First-principles data

DD-PBE0 on HSE06 geometries run on zinc-blende SiC, pair made of boron incorporated on the carbon sublattice and a carbon monovacancy (B_C–V_C), 3C polytype, charge 0, spin 1/2, about Cs symmetry, nucleus: Si with 3 C at 1.86 to 1.91 Å, 3.19 Å from the atom with the most spin, mean of 2 alike (remark: the isotropic part lacks core polarization) finished: Si-29 contact hyperfine constant = -111 MHz, anisotropic part b of the silicon-29 hyperfine interaction (where A∥ = a + 2b) = -15.8 MHz